First-principles data

HSE06 on r2SCAN geometries predicts that an O atom (neighbours Ga at 1.81 Å (which has 4 O), Zn at 1.92 Å (4 O), Ga at 1.97 Å (3 O); 3.49 Å from the defect) at an O vacancy with one H 3.1 Å away (charge -1; as H on metal; the missing O was bonded to 3 Ga; the metals nearest to the vacant site are Ga at 1.6 Å, Ga at 2.3 Å, Ga at 2.6 Å, Ga at 3.0 Å and Zn at 3.2 Å) in amorphous oxide with a metal composition of In:Ga:Zn = 1:4:1 (remark: such values missed their lab check; a learned potential made the glass; it may ionize in a larger cell; metals trap two of the electrons, and in HSE06 such forms are almost never as stable as charge +1; includes a lasting rearrangement of the glass; the sign means little, as η is near 1) has a quadrupole coupling C_Q of ¹⁷O of 5.71 MHz and a field-gradient asymmetry η of 0.98. DD-PBE0 on HSE06 geometries predicts that S$_\text{C}$–Si$_\text{C}$ in C (Fd-3m) (charge -1, spin 1/2, about Cs symmetry, nucleus: C with 4 C at 1.53 to 1.55 Å, 2.36 Å from the atom with the most spin, mean of 2 alike) has an isotropic ¹³C hyperfine coupling a of 25.6 MHz, an axial ¹³C hyperfine coupling b (A∥ = a + 2b) of 1.16 MHz and a net spin on the atom (in its Voronoi cell) of 0.018 electrons. PBEsol predicts that the band of the antisymmetric C-H stretch of CH3 bonded to Si (6 modes per cell) at the reacting site before the step O-SiMe3* + InMe3 → O-InMe2* + SiMe4 (earlier: SiMe3(NMe2) binds at O-H and loses NMe2 as HNMe2) on alpha-cristobalite SiO$_{2}$ (101) surface carrying 4.9 × 10¹⁴ single silanols/cm² (computational cell 1.6 nm² in area) has a mean length of the stretching bonds of 1.104 Å. PBEsol predicts that the band of the Hf-O stretch of OH bonded to two Hf (the lower in wavenumber of 2 such; one mode per cell) at the reacting site after the step O-H* + HfCl4 → O-HfCl3* + HCl on hydroxylated (-111) surface of monoclinic HfO$_{2}$ with 2.3 terminal OH/nm² and 2.3 bridging OH/nm² (computational cell 1.3 nm² in area) (remark: such values missed their lab check in r2SCAN+rVV10; the product may have lower forms; less sure, as it couples to atoms that were held) has a harmonic wavenumber of 425 cm-1. r2SCAN-D4//ωB97X-D3(BJ) predicts that the ligand redistribution SiHCl$_{2}$CH$_{3}$(g) + Al(CH$_{3}$)$_{3}$(g) → SiCl$_{2}$(CH$_{3}$)$_{2}$(g) + AlH(CH$_{3}$)$_{2}$(g) (remark: not checked against measurements) has an activation enthalpy at 298 K (from separated reactants, singlet path) of 69.2 kJ/mol. r2SCAN on r2SCAN+rVV10 geometries gives a Cl atom (bonded to Nb) of intact adsorbed NbCl5 on bare, unpassivated (110) NiAl (surface coverage 1.08 nm⁻²) a Bader charge of Cl (ground state) of -0.52 e. HISS gives a near-interface V_C at Al$_{2}$O$_{3}$/4H-SiC(0001) (within the 4H-SiC layer, 1.4 Å from its Si-polar (0001) face adjoining Al$_{2}$O$_{3}$ at interface 1, site bonded to 4 Si) (remark: one site in one model; the defect moves or rebonds away from this site; not converged with the cell's size; the same calculation in HSE06 missed its lab check) a transition level above valence band of 4H-SiC (+4/+2) of 0.60 eV. DD-r2SCAN + one-dimensional multiphonon theory with HSE06 coupling gives Ni on Zr's site in monoclinic ZrO2 (P21/c) (net spin 2 μB at charge 0 and 1 μB at charge -1) (remark: the same atoms are lower as another defect; the host also self-traps holes; from an extrapolated curve; near or past the s-wave limit, so it only shows fast capture; such values missed their lab check badly, and real capture can be far faster) a direct multiphonon capture cross-section at 300 K (hole capture at charge -1) of 3.4e-13 cm². r2SCAN gives Be$_\text{Ga}$–S$_\text{O}$ in β-Ga$_{2}$O$_{3}$ (ground-state structure at each charge state q) (remark: not checked against measurements) a lowest principal value of the elastic dipole (positive if it expands the crystal) (charge +3, Fermi level at the valence band top) of 1.0 eV, a middle principal value of the elastic dipole (positive if it expands the crystal) (charge +3, Fermi level at the valence band top) of 8.9 eV and a highest principal value of the elastic dipole (positive if it expands the crystal) (charge +3, Fermi level at the valence band top) of 27.5 eV. harmonic transition-state theory on RPBE//rev-vdW-DF2 gives the reaction IrCp(CO)2* + O* → Ir(cyclo[CCHCHCHCH])(CO)2* + OH* on Ir(111) precovered with 7.4 O per nm² (slab area 1.61 × 10⁻¹⁴ cm² per cell) (remark: may be too fast, as any rise to the separated fragments isn't counted) a log10 of the forward rate constant in s⁻¹ (200 °C, per site at unit coverages) of -7.0, a log10 of the forward rate constant in s⁻¹ (300 °C, per site at unit coverages) of -3.5 and a log10 of the forward rate constant in s⁻¹ (400 °C, per site at unit coverages) of -1.1. rev-vdW-DF2 predicts that a single V adatom on monolayer WSe2 (remark: the same calculation in r2SCAN+rVV10 missed its lab check on barriers) has a hopping diffusion barrier in the easiest direction of 0.570 eV. TASK on r2SCAN geometries gives Li-substituted ZnSe (F-43m, 3.12% Li occupancy on the Zn site, 6.9×10²⁰ cm⁻³) (neutral dopants on a regular lattice, r2SCAN cell of the dopant-free crystal, SOC off) (remark: not checked against measurements) a dopant scattering potential for holes (rms matrix element times cell volume, between states 0.55 Å⁻¹ apart and 0.19 eV from the band edge) of 4 eV Å³. rev-vdW-DF2 predicts that NiCl2 adsorbed on Ni-terminated δ-Ni2Si(100) (axes b < a < c) precovered with 13.4 Si per nm² (1.05 nm² cell) (remark: the surface itself rearranges; it may split as it lands) has a net Bader charge on the adsorbate of -1.47 e, a work function change on adsorption of 0.11 eV and a highest harmonic wavenumber of the adsorbate of 293 cm-1. r2SCAN on HSE06 geometries gives Mo$_\text{Si}$ in 3C-CSi (F-43m) (3C polytype, charge +1, spin 1/2, about D2d symmetry, nucleus: Si with 4 C at 1.88 to 1.89 Å, 6.18 Å from the atom with the most spin, mean of 8 alike) a net spin on the atom (in its Voronoi cell) of 0.001 electrons. LAK ΔSCF on r2SCAN geometries gives a random atom in amorphous oxide with a metal composition of In:Ga:Zn = 4:1:1 (defects: none) (remark: not checked against measurements; a learned potential made the glass) a core-level Zn 2p binding-energy shift (relative to its element's mean in the defect-free film, mean over 14 sites) of -0.08 eV, a core-level Zn 2p binding-energy shift (relative to its element's mean in the defect-free film, lowest of 14 sites) of -0.35 eV, a core-level Zn 2p binding-energy shift (relative to its element's mean in the defect-free film, highest of 14 sites) of 0.29 eV, a scatter (1σ) of the core-level Zn 2p binding-energy shift (over 14 sites) of 0.22 eV, a core-level Zn 2p binding-energy shift (relative to its element's mean in the defect-free film, mean over the 8 sites where it's bonded to 4 O) of -0.01 eV and a core-level Zn 2p binding-energy shift (relative to its element's mean in the defect-free film, mean over the 6 sites where it's bonded to 5 O) of -0.17 eV. HISS predicts that Al$_\text{Ga}$–V$_\text{Ga}$ in GaInO$_{4}$Zn (P2/m) (cation-ordered structure, total magnetic moment 1 μB for q = 0 and 0 μB for q = -1) (remark: one charge is never the lowest (negative U); such values missed their lab check) has an emission width at 0 K (hole capture at charge -1) of 0.53 eV. LAK on r2SCAN geometries predicts that a Zn atom (bonded to 4 O; 2.94 Å from the defect) at an O vacancy holding two H (charge 0; as two H on metals; the missing O was bonded to 3 Ga; nearest metals Ga at 1.7 Å, Ga at 1.9 Å, Ga at 2.0 Å, Ga at 3.2 Å and Zn at 3.2 Å) in amorphous gallium-zinc oxide (5:1 Ga:Zn) (remark: such values missed their lab check; a learned potential made the glass; includes a lasting rearrangement of the glass) has a quadrupole coupling C_Q of ⁶⁷Zn of -13.4 MHz. harmonic transition-state theory on r2SCAN+rVV10//rev-vdW-DF2 gives the reaction SiH4* → SiH3* + H* on Ni/Si-terminated NiSi(111) precovered with 1.9 dmap per nm² (1.54 nm² cell, dmap: 1-dimethylamino-2-propoxide) (remark: the same calculation in rev-vdW-DF2 missed its lab check on clean surfaces' barriers; the layer has a lower arrangement that the search missed) a log10 of the reaction probability per collision from the gas (300 °C, if the layer doesn't block it) of -2.9. binary-encounter-Bethe (BEB) theory on G0W0 levels//ωB97X-D3(BJ) gives gaseous BH(NH2)2 (name: diaminoborane) (remark: not checked against measurements) an electron-impact ionization rate coefficient (Maxwellian electrons, kT = 2 eV) of 1.9e-16 m³/s, an electron-impact ionization rate coefficient (Maxwellian electrons, kT = 3 eV) of 1.6e-15 m³/s, an electron-impact ionization rate coefficient (Maxwellian electrons, kT = 5 eV) of 1e-14 m³/s and an electron-impact ionization rate coefficient (Maxwellian electrons, kT = 10 eV) of 5.3e-14 m³/s. r2SCAN+rVV10 gives a parallel-plate capacitor of wurtzite-type AlN(0001) with both Ag(001) plates grounded (film thickness 8 cation planes, face-centered cubic silver strained in-plane to match the film, atomically sharp interfaces, single-domain state) (remark: not checked against measurements; the electrode is strained by up to 7.0%; an electrode reconstructed) an out-of-plane polarization in the film's middle as a share of the bulk's of 97 %. PBEsol on r2SCAN geometries predicts that substitutional beryllium on an titanium site in a-Ti$_{42}$C$_{17}$N$_{41}$ (average over sites) (remark: not checked against measurements; a learned potential made the glass; some hops differ from the host atom's; sites were chosen for an easy hop of the host's atom) has a binding energy to a neighbouring Ti vacancy (positive if they attract) of 0.04 eV. PW6B95-D3(BJ)//ωB97X-D3(BJ) gives the gas-phase protolysis Ti(CH3)2Cp2 + HI → Ti(CH3)2CpI + CpH (remark: the same calculation in ωB97M-V missed its lab check on activation energies) a transition-state enthalpy at 298 K (relative to the separated reactants, singlet path, step 1 of 2) of 87.5 kJ/mol. ωB97X-D3(BJ) predicts that the gas-phase abstraction Cu(P(CH3)3)(acac) + H → Cu(CH3C(O)CHC(CH2)O)(P(CH3)3) + H2 (acac: acetylacetonate) has a C-H distance (reacting bond in the first reactant) of 1.10 Å, a C-H Mayer bond order (reacting bond in the first reactant) of 0.96, a Hirshfeld charge on the Cu in the first reactant of 0.29 e and a Hirshfeld charge on the C at the reaction site in the first reactant of -0.12 e. harmonic transition-state theory on optB88-vdW//rev-vdW-DF2 gives the reaction SiHCl$_{3}$* → SiHCl$_{2}$* + Cl* on Si-terminated IrSi(011) (axes b < a < c) precovered with 7.6 Si per nm² (slab area 1.57 × 10⁻¹⁴ cm² per cell) (remark: the same calculation in rev-vdW-DF2 missed its lab check on clean surfaces' barriers; the surface itself rearranges; a pose with a barely broken bond is lower; an adsorbed state may be short-lived; the saddle is mainly another motion than the bond's breaking) a log10 of the backward rate constant in s⁻¹ (300 °C, per site at unit coverages) of 0.1. HISS gives near-interface N_Si in the SiO$_{2}$/Si(001) system (8.9 Å into Si from interface 1, 4-fold Si-coordinated site) (remark: one site in one model; the same calculation in HSE06 missed its lab check) a transition level above valence band of Si (+1/0) of 0.52 eV and a transition level above valence band of Si (0/-1) of 1.24 eV. r2SCAN+rVV10 on rev-vdW-DF2 geometries predicts that an ordered monolayer of the amine C8H19N (R-NH2 → RNH2*, R = octyl) on clean β-Mo$_{2}$N (001) surface (1-molecule cell, 5.54 molecules/nm²) (remark: this kind of calculation missed its lab check; r2SCAN+rVV10's magnetism here may be an artefact; such changes were mostly too negative) has a change in work function on coating of -2.54 eV. transition-state theory on HSE06-D3(BJ)//r2SCAN+rVV10 predicts that the etch step (*Ge)3Ge(OH) + H2O(g) → (*Ge)2Ge(OH)2 + *GeH (H2O breaking the Ge-Ge back bond) on Ge(111) with a monolayer of H (one on each outermost Ge atom) (simulation box with 1.25 nm² in-plane area) (remark: r2SCAN+rVV10 missed its lab check on barriers) has a log10 of the rate of crossing the barrier in s⁻¹ (from the gas at 1 Torr, per free site, 25 °C) of -28.1, a log10 of the rate of crossing the barrier in s⁻¹ (from the gas at 1 Torr, per free site, 250 °C) of -15.2, a log10 of the rate of crossing the barrier in s⁻¹ (from the gas at 1 Torr, per free site, 600 °C) of -8.1, a log10 of the rate constant of crossing the barrier in s⁻¹ (from the adsorbed state, 25 °C) of -23.5, a log10 of the rate constant of crossing the barrier in s⁻¹ (from the adsorbed state, 250 °C) of -8.3 and a log10 of the rate constant of crossing the barrier in s⁻¹ (from the adsorbed state, 600 °C) of -0.2. RPBE//r2SCAN+rVV10 gives the reaction Ge2H6(g) → GeH3* + GeH3* (dissociative adsorption; GeH3 goes to the Ge atom and GeH3 to the P atom) at the two atoms of one dimer (bare Ge and bare P) on otherwise H-covered Ge(001)-2×1 (2.56 nm² cell) (remark: not checked against measurements) an adsorption energy before reaction (negative if bound) of 0.25 eV and a reaction energy (from the separated reactants to the product) of 0.07 eV. ωB97M-V/C-PCM//B3LYP-D4 gives Si(SiH$_{3}$)$_{3}$-Br + HF$_{2}$⁻ (Si-Br cleavage in water, cluster model of halogen-etched Si) (cluster-continuum, 1 added explicit waters, etchant at 1 M, addition–elimination via an adduct) (remark: this method missed its lab check; no saddle was found, so a constrained structure stands in for it; in ωB97M-V/SMD it lies below a neighboring minimum, so is no barrier from that side; with so few waters the separated reactants lie too high, so the etchant seems too reactive) a Gibbs energy of the first transition state relative to the separated reactants (Si-F forms, 25 °C) of 31.7 kJ/mol. HSE06 ΔSCF on r2SCAN geometries gives an O atom (neighbours Ga at 1.80 Å (which has 5 O), Zn at 2.00 Å (5 O), In at 2.12 Å (5 O); 3.04 Å from the defect) at an O vacancy (charge +2; the missing O was bonded to 2 Ga and 1 Zn; nearest metals Ga at 1.9 Å, Zn at 2.1 Å, Ga at 2.6 Å, Ga at 3.2 Å and Zn at 3.3 Å) in amorphous oxide with a metal composition of In:Ga:Zn = 1:3:2 (remark: not checked against measurements; a learned potential made the glass; without the cell's charged background, about 0.2 eV higher per unit of positive charge) a core-level O 1s binding-energy shift (relative to its element's mean in the defect-free film) of -0.18 eV. RPBE//r2SCAN+rVV10 predicts that the reaction InMe3 → InMe2* + Me* (dissociative adsorption) on bare TiN film surface, (100) orientation (slab model with a 1.16 nm² lateral cell) (remark: r2SCAN+rVV10 missed its lab check on barriers; a structure isn't fully relaxed) has an activation barrier (from the adsorbed state) of 0.70 eV, a transition-state energy (relative to the separated reactants) of 0.87 eV, a reverse barrier of 0.11 eV and an overall barrier (largest rise from any state to a later one) of 0.87 eV. HSE06 gives Ag$_\text{Zn}$–Li$_\text{i}$ in wurtzite OZn (charge +1, spin 1/2, about Cs symmetry, nucleus: O with 3 Zn at 1.95 to 1.99 Å and 1 Ag at 2.03 Å, 2.03 Å from the atom with the most spin) a principal ¹⁷O hyperfine value (smallest in size) of 6.87 MHz, a principal ¹⁷O hyperfine value (middle in size) of 7.04 MHz, a principal ¹⁷O hyperfine value (largest in size) of -84.0 MHz and a core-polarization part of the isotropic ¹⁷O hyperfine coupling of 25.9 MHz.